Nb6WCN6 (P3m1) was studied in HSE06, where its K0 equals 359 GPa.
Within r²SCAN-L, K substituting for Ba in Ba2Mg17 (R-3m) (1 in 4) (remark: doubtful: it includes the strain energy of another functional's geometry) is found to have a substitution energy of 1.26 eV.
The (110) surface plane of Ta2NbRu2Cu (No. 99) (6.4 Å film) was studied in r2SCAN, where its theoretical energy band gap equals 0.00 eV.
Within LDA, the (001) surface plane of Sr5Ga2 (No. 15) (4.0 Å film) is found to have a DOS within ~0.2 eV of EF of 1.450 states/eV per atom.
Within HSE06+D3(BJ), Cl_Te (site 2 of 2) in Ga8Te2Se5S (No. 1) (1 in 4) is found to have a theoretical energy gap between occupied and unoccupied states of 0.000 eV.
Pd2Au (No. 139) was studied in HSEsol, where its DOS within ~0.4 eV of EF equals 0.753 states/eV per atom.
Neutral V_Ge in SrCoRuGe2 (No. 119) (25-atom cell) was studied in r²SCAN+rVV10, where its DOS within ~0.4 eV of EF equals 0.536 states/eV per atom.
RbSr2BiO5 (Immm) was studied in PBEsol, where its θD^el equals 347.1 K.
The (110) surface of WSnS3Se (Imm2) (5.1 Å film) was studied in mBEEF (remark: doubtful), where its DOS within ~0.2 eV of EF equals 0.362 states/eV per atom.
Within rev-vdW-DF2, Ca substituting for Zr in 1T-ZrTe2 (P-3m1) (1 in 9) is found to have a substitution energy of 0.45 eV.
Pd4SeS3 (No. 2) was studied in PET-MAD-S 1.6 (machine-learned potential), where its Hill-averaged shear modulus GH equals 31.79 GPa, its VRH Young's modulus equals 87.76 GPa, its frequency of the highest optical mode at Γ in the computed cell equals 379.1 cm^-1, its excess enthalpy over a mechanical mixture of P42/m PdSe and P42/m PdS equals 0.871 meV atom⁻¹, its Poisson's ratio (Hill) equals 0.380 and its vL (polycrystal) equals 4.865 km s⁻¹.
A neutral Sc vacancy (next to 1 As, 3 Bi and 2 P) in Sc4PAsBi2 (P2/m) (32-atom cell) was studied in r2SCAN, where its DOS within ~0.4 eV of EF equals 0.309 states/eV per atom.
Within MACE-MPA-0 (machine-learned potential), IrRu3O8 (No. 148) is found to have a volume per atom of 10.1 Å³ per atom.
Within LDA, As substituting for S (next to 2 S) in NaTlS3 (Cm) (1 in 18) is found to have a theoretical energy gap between occupied and unoccupied states of 0.154 eV.
Hg3Zn2Te5 (No. 5) was studied in r²SCAN+D3(BJ), where its formation enthalpy equals -0.31 eV per atom.
Within rev-vdW-DF2, TiTa2VSi8 (No. 5) is found to have a DOS within ~0.4 eV of EF of 0.458 states/eV per atom.